According to r²SCAN, a (001) slab of FeB-type PtY (space group Pnma, no. 62) has a surface energy γ of 1.3 J m⁻². At the r²SCAN level, a (023) slab of Ir4SiTa (space group P2_1/m, no. 11) shows a surface energy γ of 2.4 J m⁻². According to r²SCAN, a (30-1) slab of Lu12NO41PZr11 (space group Cm, no. 8) (remark: may be polar) has a surface energy γ of 1.3 J m⁻². According to r2SCAN+rVV10, a (10-2) slab of Cs5PtRbTe2 (space group Pm, no. 6) has a surface energy γ of 0.3 J m⁻². At the r2SCAN+rVV10 level, a (10-1) slab of BiInK2S4 (space group P2/c, no. 13) shows a surface energy γ of 0.4 J m⁻². At the r2SCAN+rVV10 level, the (100) surface of Ca2O(O2) (space group P2/c) shows a surface energy γ of 0.6 J m⁻². At the r2SCAN+rVV10 level, a (11-23) slab of La2O5Sr2 (space group R-3m, no. 166) shows a surface energy γ of 1.2 J m⁻². According to r²SCAN, a (100) slab of Cu2Se3Zr (space group C2/m, no. 12) has a surface energy γ of 0.3 J m⁻². According to r²SCAN, a (0001) slab of Mn6ScSn7 (space group R3m, no. 160) has a surface energy γ of 0.4 J m⁻². At the r2SCAN+rVV10 level, a (100) slab of Ba4F4LiNa3Te4 (space group P-42m, no. 111) shows a surface energy γ of 0.7 J m⁻². According to r²SCAN, the (10-14) surface of Ge3Te5 (space group P-3m1) has a surface energy γ of 0.1 J m⁻². According to r²SCAN, a (110) slab of Ir3Sn7 (space group Im-3m, no. 229) has a surface energy γ of 0.8 J m⁻². According to r²SCAN, a (100) slab of AlCa2CuO4 (space group P4/mmm, no. 123) has a surface energy γ of 1.3 J m⁻². At the r2SCAN+rVV10 level, a (101) slab of F32Ge7Hf3SiTc (space group Pm, no. 6) (remark: may be polar) shows a surface energy γ of 0.3 J m⁻². At the r²SCAN level, a (011) slab of Hf2LiN3 (space group Immm, no. 71) shows a surface energy γ of 1.4 J m⁻². According to r2SCAN+rVV10, a (01-12) slab of HoLi2Te4Y (space group P3m1, no. 156) (remark: may be polar) has a surface energy γ of 0.5 J m⁻².